First-principles data

compound & symmetry & method & result \\
\hline
SrCaZnBi$_2$ & Cmc2$_1$ & r²SCAN+rVV10 & elastic constant (C11) 87.5 GPa; elastic constant (C12) 33.1 GPa; elastic constant (C13) 21.9 GPa; elastic constant (C22) 70.6 GPa; elastic constant (C23) 15.6 GPa; elastic constant (C33) 54.3 GPa \\
C$_{12}$H$_9$Br$_2$NO$_2$S & P$\bar{1}$ & r²SCAN+rVV10 & elastic constant (C45) 0.0 GPa; elastic constant (C46) -1.1 GPa; elastic constant (C56) 0.1 GPa \\
Ag2OF3 & P-1 & r²SCAN+rVV10 & elastic constant (C44) 15.5 GPa; elastic constant (C55) 11.6 GPa; elastic constant (C66) 18.5 GPa; elastic constant (C14) -2.2 GPa; elastic constant (C15) 1.6 GPa; elastic constant (C16) 7.6 GPa \\
K2Sn2Se5 & C2/c & r²SCAN+rVV10 & elastic constant (C46) -0.3 GPa \\
InSn$_2$Bi & Pmmn & r²SCAN+rVV10 & elastic constant (C11) 93.4 GPa; elastic constant (C12) 8.6 GPa; elastic constant (C13) 60.9 GPa; elastic constant (C22) 137 GPa; elastic constant (C23) 11.9 GPa; elastic constant (C33) 92.2 GPa \\
Ca$_3$Au$_4$Ge$_2$ & C2/m & r2SCAN & elastic constant (C44) 31.7 GPa; elastic constant (C55) 28.5 GPa; elastic constant (C66) 29.6 GPa; elastic constant (C15) -13.7 GPa; elastic constant (C25) -15.1 GPa; elastic constant (C35) -16.3 GPa \\
La$_6$AsO$_{12}$ & R$\bar{3}$ & r2SCAN & elastic constant (C11) 182 GPa; elastic constant (C12) 103 GPa; elastic constant (C13) 81.3 GPa; elastic constant (C33) 206 GPa; elastic constant (C44) 46.5 GPa; elastic constant (C14) 5.2 GPa \\
Sc2Mg5Al & Amm2 & r2SCAN & elastic constant (C11) 112 GPa; elastic constant (C12) 22.7 GPa; elastic constant (C13) 23.7 GPa; elastic constant (C22) 106 GPa; elastic constant (C23) 29.6 GPa; elastic constant (C33) 97.0 GPa \\
ScCu$_5$Al$_7$ & Imm2 & r2SCAN & elastic constant (C44) 81.1 GPa; elastic constant (C55) 76.5 GPa; elastic constant (C66) 76.2 GPa \\
Tb$_4$ZrAl$_{15}$ & R$\bar{3}$m & r2SCAN & elastic constant (C11) 163 GPa; elastic constant (C12) 36.0 GPa; elastic constant (C13) 51.9 GPa; elastic constant (C33) 175 GPa; elastic constant (C44) 78.2 GPa; elastic constant (C14) -1.1 GPa \\
V11FeB8 & P2/m & r2SCAN & elastic constant (C46) -0.6 GPa \\
C$_{30}$H$_{28}$B$_2$N$_2$O$_4$ & P$\bar{1}$ & r²SCAN+rVV10 & elastic constant (C11) 15.4 GPa; elastic constant (C12) 9.3 GPa; elastic constant (C13) 12.0 GPa; elastic constant (C22) 22.2 GPa; elastic constant (C23) 10.9 GPa; elastic constant (C33) 23.1 GPa \\